Calculated properties

Q: What does optB88-vdW give for ZrAuGe2 (space group C2/m)?
A: The DOS within ~0.4 eV of E_F is 0.445 states/eV per atom.